Computed values

[LAK with a full core hole on r2SCAN geometries] amorphous mixed oxide of indium, gallium and zinc in the atomic proportions 2:1:1, O atom (neighbours In at 2.06 Å (which has 5 O), In at 2.13 Å (6 O), In at 2.15 Å (5 O); 2.97 Å from the defect) at an O vacancy (charge +2; the missing O was bonded to 1 In and 2 Ga; nearest metals In at 2.1 Å, Ga at 2.6 Å, Ga at 2.7 Å, Zn at 3.2 Å and In at 3.3 Å), broadening width 1 eV, energies corrected to reproduce the experimental peak in ZnO (remark: such values missed their lab check; a learned potential made the glass): leading-edge position of the O K-edge XAS at σ_abs = 0.25 Mb = 531.00 eV, O K-edge XAS intensity-weighted average energy (IWAE, 528–548 eV) = 538.10 eV, energy of the 1st of 3 peaks in the oxygen K-edge X-ray absorption spectrum = 533.2 eV, O K-edge photoabsorption peak location (no. 2 of 3) = 537.8 eV, O K-edge photoabsorption peak location (no. 3 of 3) = 543.8 eV